compound & space group & system & method & result \\
\hline
HgTe & - & (110)-oriented film, about 12 Å thick, with sulfur in place of the outermost tellurium & HSE06@PBE & calculated band gap 0.48 eV \\
Li$_2$SiO$_3$ & Cmc2$_1$, orthorhombic & - & HSE06@PBE & calculated band gap 7.09 eV \\
CrNbO$_4$ & I$\bar{4}$m2, tetragonal & N on the O site (next to 1 Cr and 2 Nb), 5% N-doped & r2SCAN & lattice constant a 3.876 Å; lattice constant c 9.533 Å; mean distance from the doped site to its 3 nearest neighbours 1.935 Å; change in volume per atom -0.475 % \\
(010)-oriented LaYSc$_2$O$_6$ surface & Cm, monoclinic & film thickness 3.5 Å & LDA & electron affinity 2.71 eV \\